DFT results

Calculations on ZrTi₂AgN in P4/mmm, No. 123 (uniaxially strained by +1% along [110]) with r²SCAN yield a cell parameter a of 4.167 angstrom, a length of lattice vector c of 4.444 angstrom, a D_calc of 6.648 g cm⁻³, an average nearest-neighbor distance ⟨d_NN⟩ of 2.280 angstrom, a min. Ag–1NN distance of 2.927 angstrom and a longest center-to-vertex distance in the Ag coordination polyhedron of 3.046 angstrom.

Calculations on K₂InBiI₆ in R-3, No. 148 with GGA-PBEsol yield a mean atomic volume of 45 Å³ per atom.